When a free-standing 2D crystal of HfZrS$_3$Se [C2/m] (2 layers) is calculated with r²SCAN+D3(BJ), the IP is 6.34 eV. When the CsAgSe$_4$(001) surface [P2$_1$2$_1$2$_1$] (13.9 Å film) is calculated with MVS, the IP is 4.22 eV. We ran PBEsol on the Sn$_3$As$_2$S$_6$(10$\bar{1}$1) surface [P$\bar{3}$] (4.4 Å film) and found that its IP is 4.48 eV. When the (001) surface of LaSbO4 [I41/a] (8.7 Å film) is calculated with HSE06, the IP is 8.27 eV.